Formula & Symmetry & Functional & Re ε_r at 633 nm wavelength & Imaginary part of the dielectric function at 633 nm \\
\hline
LaMg4Cu & P-62m & DFT-r2SCAN & -12 & 17 \\
hexagonal Sr₂ZnSn₃ & #194 & DFT-r2SCAN & 16 & 30 \\
monoclinic Sc₂Pt₂InGa₃ & #8 & DFT-r2SCAN & 0.62 & 21 \\
cubic KLi₄Pd₃F₁₂ & #204 & DFT-r2SCAN & 3.1 & 0.35 \\